crystal & symmetry & system & theory & remark & result \\
\hline
clean Ru(0001) & - & band of the symmetric C-H stretch of CH2 bonded to O and Ru (one mode per cell) at the reacting site after the step OMe* → H2C=O* + H* (earlier: OMe is adsorbed alone), cell covering 1.0 square nanometres & r2SCAN+rVV10 & the product may have lower forms & mean bond length ⟨r⟩ of the stretching bonds 1.097 Å; Cartesian interatomic force constant along the bond 28.8 eV/Å² \\
zincblende ZnSe & - & substitutional nitrogen impurity at the selenium site, defect charge -1, local symmetry Td & PBEsol at r2SCAN's lattice & - & mean bond length d_N–Zn from the defect N to its 4 nearest Zn atoms (64-atom host supercell, 1×1×1 k-mesh) 1.967 Å \\
4H-SiC & P63mc & Al on Si's site next to Mg on Si's site, 4H polytype, charge -1, spin 1, on the hexagonal site of Si and the quasi-cubic site of Si, about Cs symmetry, nucleus: Si with 4 C at 1.85 to 1.89 Å, 3.84 Å from the atom with the most spin, mean of 2 alike & HSE06 hybrid DFT & the isotropic part lacks core polarization & isotropic hyperfine constant a(²⁹Si) 14.2 MHz; anisotropic part b of the silicon-29 hyperfine interaction (where A∥ = a + 2b) -0.51 MHz \\
wurtzite InN & - & substitutional lithium impurity at the indium site & HSE06 + a hydrogenic model with r2SCAN's band mass & an unsure finite-size correction; this method missed its lab check & trap level E_t − E_v (+2/+1) 0.66 eV; trap depth E_c − E_t (+2/+1) 0.02 eV; trap level E_t − E_v (+1/0) 0.68 eV; trap depth E_c − E_t (+1/0) 0.00 eV \\
baddeleyite-type HfO2 & - & defect pair of a substitutional scandium impurity at the hafnium site and a substitutional carbon impurity at the oxygen site, charge +1, spin 1, on the O site with 3 Hf at a mean 2.08 Å, about C1 symmetry, nucleus: Hf with 7 O at 2.03 to 2.32 Å, 3.16 Å from the atom with the most spin & r2SCAN on HSE06 geometries & the ground state is unsure; the isotropic part lacks core polarization & isotropic hyperfine coupling constant of ¹⁷⁷Hf 16.8 MHz; dipolar ¹⁷⁷Hf hyperfine coupling constant T (A∥ = a_iso + 2T) 1.08 MHz \\
the reaction HCOOH* → COOH* + H* on Rh(111) precovered with 1.9 (MeCp) per nm² & - & 1.57 nm² cell & r2SCAN+rVV10//rev-vdW-DF2 & not checked against measurements; the slab's lower magnetic state isn't used & ΔE of reaction with adsorbates at infinite separation -0.94 eV \\
amorphous Ga2O3 & - & Ga atom (with a share of the trapped electrons; neighbours O at 1.85, 1.87 and 1.90 Å; nearest metal Ga at 2.44 Å; 3.36 Å from the defect) at interstitial H (charge -1; as a hydroxyl; nearest metals Ga at 2.4 Å, Ga at 2.6 Å, Ga at 3.0 Å, Ga at 3.4 Å and Ga at 3.4 Å) & LAK ΔSCF on r2SCAN geometries & not checked against measurements; a learned potential made the glass; metals trap two of the electrons; includes a lasting rearrangement of the glass; without the cell's charged background, about 0.2 eV higher per unit of positive charge & Ga 2p core-level binding energy shift relative to the Ga average in the defect-free film -1.24 eV \\
reaction NbCp(CO)4(g) + 4 SiH3Cl(g) → NbSi2(s) + 2 SiH2Cl2(g) + 5/3 CH3CCH(g) + 4 CO(g) + 19/6 H2(g) & - & - & optB88-vdW//rev-vdW-DF2 & this method missed its lab check, putting depositions too far uphill & reaction energy without zero-point or thermal corrections 4.25 eV; reaction free energy at 200 °C with each gas at 1 bar 0.15 eV; reaction free energy at 300 °C with each gas at 1 bar -0.64 eV; reaction free energy at 400 °C with each gas at 1 bar -1.43 eV \\
the gas-phase addition MoO2(acac)2 + BH3 → MoH(O)(BH2O)(acac)2 & - & acac: acetylacetonate & transition-state theory with Eckart tunneling on PBE0-D3(BJ)//ωB97X-D3(BJ) & not checked against measurements; overstated, as the saddle lies below the reactants; may be far slower at low pressure & log₁₀[k_∞(100 °C)/(cm³ molec⁻¹ s⁻¹)] -9.2; log₁₀[k_∞(200 °C)/(cm³ molec⁻¹ s⁻¹)] -9.5; log₁₀[k_∞(300 °C)/(cm³ molec⁻¹ s⁻¹)] -10.1; log₁₀[k_∞(400 °C)/(cm³ molec⁻¹ s⁻¹)] -10.6 \\
B1-phase GaN with Li occupying 8.33% and Ti occupying 16.7% of cation sites & - & fully relaxed, single Ga36Ti8Li4N48 SQS & r2SCAN meta-GGA & the same calculation in r2SCAN+rVV10 missed its lab check & energy referenced to the wurtzite polymorph 558.5 meV per formula unit \\
SiHN(CH3)2* → SiN(CH3)2* + H* on the Mo/Si-terminated (110) surface of tetragonal MoSi2 & - & - & optB88-vdW//rev-vdW-DF2 & the same calculation in rev-vdW-DF2 missed its lab check & E_a from the adsorbed reactant 0.15 eV \\
free-standing (010) slab of polar orthorhombic (Pca21) Hf0.5Zr0.5O2 with 5 cation layers & - & P_s along c, interleaved Hf and Zr atomic layers, nothing adsorbed & r2SCAN on r2SCAN+rVV10 geometries & not checked against measurements; it may have no barrier to the lower form; only metastable & surface energy γ (mean of both faces) 1.98 J/m²; total energy relative to the bulk m-phase (P21/c) 710.2 meV per cation; absolute value of the vacuum-level discontinuity across the film 0.17 eV \\
the reaction Pt(CH3)3(Cp)* → Pt(cyclo[CCHCHCHCH])(CH3)3* + H* on Si-terminated PtSi(011) (axes b < a < c) precovered with 17.7 Pt per nm² & - & 1.58 nm² cell & harmonic transition-state theory on RPBE//rev-vdW-DF2 & the surface itself rearranges; may be too fast, as any rise to the separated fragments isn't counted & log10 of the reaction probability per gas-surface collision at 300 °C -13.0 \\
zincblende GaAs & - & defect pair of a hydrogen interstitial defect and a substitutional nitrogen impurity at the arsenic site, M_tot = 1 μ_B at q = 0, M_tot = 0 μ_B at q = -1, metastable state at q = 0 & r2SCAN meta-GGA & one vibration describes it poorly; the carrier changes its orbital on the way; from an extrapolated curve; such barriers missed their lab check, and real ones can be far lower & E_b (Marcus), electron capture, q = 0 0.03 eV; E_b,p (classical, CC diagram, q = -1 before capture) 0.06 eV; activation barrier for capture of a hole at charge -1, Marcus model 0.01 eV \\
amorphous oxide of In and Ga in the atomic ratio 1:5 & - & Ga atom (bonded to 5 O; 2.87 Å from the defect) at interstitial H (charge +1; as a hydroxyl; nearest metals Ga at 2.4 Å, In at 2.6 Å, Ga at 2.7 Å, Ga at 2.9 Å and Ga at 3.0 Å) & r2SCAN meta-GGA & such values missed their lab check; a learned potential made the glass & C_Q(⁷¹Ga) 16.8 MHz; electric field gradient asymmetry parameter 0.32 \\
Ni_i in amorphous LaAlO3 & - & q = +2, cell-to-cell mean & r2SCAN meta-GGA & a learned potential made the glass; an electronic state is unsure & Ni Bader charge, transition-state configuration of migration 1.14 e; net spin moment at the migration saddle point 2 μ_B; NN distance of Ni (migration transition state, TS) 1.77 Å; elastic strain energy of the glass network at the migration transition state 4.88 eV \\
hexagonal V2AlC & P6_3/mmc & substitutional manganese impurity at the aluminum site & PBEsol on r2SCAN geometries & not checked against measurements & Mn impurity formation energy, referenced to bulk Mn and bulk Al 1.25 eV \\
ZrO2:(Mg,Mo) in the polar Pca2₁ phase, on 6.25% and 6.25% of cation sites respectively & - & σ = 0, Zr28Mg2Mo2O64 SQS (one configuration), monodomain, direction 1 = longest axis, direction 3 = +P defined from the fluorite structure & DFT-LDA & not checked against measurements & piezo coefficient d33 -3.6 pm/V; piezo coefficient d31 -2.6 pm/V; piezo coefficient d32 -2.7 pm/V; piezo coefficient d15 -2.9 pm/V; piezo coefficient d24 10.6 pm/V; d33,f of a substrate-clamped film along the c axis -5.34 pm/V \\
OH-terminated α-Al2O3(0001) with 15.3 bridging OH nm⁻² & - & band of the O-H stretch of OH bonded to two Al (2 modes per cell) at the reacting site before the step O-H* + (O)2HfCl2* → (O)3HfCl* + HCl (earlier: HfCl4 binds at O-H and loses Cl as HCl, then the grafted group loses Cl as HCl to another O-H), cell covering 1.4 square nanometres & r2SCAN+rVV10 & such values missed their lab check in r2SCAN+rVV10 & intensity-weighted harmonic frequency ΣI_iω_i/ΣI_i 3789 cm⁻¹; Morse estimate of the anharmonic vibrational wave number 3600 cm⁻¹; harmonic frequency of the deuterated isotopologue (D replacing H) 2757 cm⁻¹ \\
one Cl atom replacing one O atom in amorphous In-Zn oxide (In:Zn atomic ratio 1:1) & - & on a threefold O site with In neighbors at 2.08, 2.12 and 2.15 Å in the pristine host, Fermi energy at the conduction band edge, with respect to ½Cl2 and ½O2 & HISS & a learned potential made the glass; not checked against measurements; one site in one model; may include the glass's own relaxation; includes a lasting rearrangement of the glass & ΔE_f (charge +1) 1.53 eV \\
gaseous Pd(OH)(hfac) & - & name: (hexafluoroacetylacetonato)(hydroxo)palladium & G0W0@ωB97X-D3(BJ)//ωB97X-D3(BJ) & not checked against measurements & binding energy of occupied level 7, counted from the highest, with levels of like energy grouped 12.7 eV; binding energy of occupied level 8, counted from the highest, with levels of like energy grouped 13.0 eV; binding energy of occupied level 9, counted from the highest, with levels of like energy grouped 15.2 eV; binding energy of occupied level 10, counted from the highest, with levels of like energy grouped 15.7 eV; binding energy of occupied level 11, counted from the highest, with levels of like energy grouped 16.3 eV; binding energy of occupied level 12, counted from the highest, with levels of like energy grouped 16.3 eV \\
amorphous 3:1:1 indium-gallium-zinc oxide & - & In atom (bonded to 5 O and 1 H; to 6 O without the defect; 2.33 Å from the defect) at an O vacancy holding one H (charge +1; as H on metal; the missing O was bonded to 4 In; nearest metals In at 2.1 Å, In at 2.3 Å, In at 2.3 Å, In at 2.5 Å and In at 3.1 Å) & r2SCAN meta-GGA & not checked against measurements; a learned potential made the glass; without the cell's charged background, about 0.2 eV higher per unit of positive charge; with the core hole its sign may differ & initial-state contribution to the In 1s binding energy shift from the average over In atoms in the defect-free film 0.18 eV; initial-state In 1s core-level shift (CLS) from the same atom's binding energy in the pristine structure 0.06 eV \\
WCl5 adsorbed at the hydroxylated (111) facet of bixbyite-structured Y2O3 bearing 3.1 bridging OH groups per nm² & - & intact molecule, surface coverage 0.52 nm^-2 & rev-vdW-DF2//r2SCAN+rVV10 & not checked against measurements; at best metastable, as a reacted form is lower in r2SCAN+rVV10; a bond of the surface opens & adsorption energy (negative if bound) -3.63 eV \\
O-deficient site (V_O) with 2 F added, close to the a-HfO2/a-SiO2 interface & - & 5.5 Å into the a-SiO2 from interface 1 & HISS & one site in one model; not checked against measurements & E_bind(2 F) referenced to free atoms, positive for binding, q = 0 for both initial and final states 9.53 eV; E_b relative to 2 free F atoms (positive if bound), E_F at the VBM of a-HfO2 5.67 eV; −ΔE for the capture of 2 free F atoms, E_F at midgap of a-HfO2 9.53 eV; passivation energy gain relative to 2 free F atoms (positive = bound), for the Fermi level at E_C in a-HfO2 9.53 eV \\